First-principles data

When a (11-20)-oriented surface of hexagonal cadmium(II) telluride (14.0 Å thick) is calculated with PET-OMat-S (machine-learned potential), the surface energy is 0.16 J/m². When a (100)-oriented surface of thorium cobalt arsenide (ThCo2As2) [P4/nmm] (6.2 Å thick) is calculated with DFT (PBEsol), the surface energy is 1.55 J/m². When the (100) surface of RuCuAl4 [P4/nmm] (10.3 Å film) is calculated with r²SCAN+SOC (remark: doubtful: it includes the strain energy of another functional's geometry), the surface energy is 1.46 J/m². When a (001)-oriented surface of barium nickel arsenide (BaNi2As2) [C2/m] (7.9 Å thick) is calculated with SevenNet-l3i5 (machine-learned potential), the surface energy is 0.65 J/m².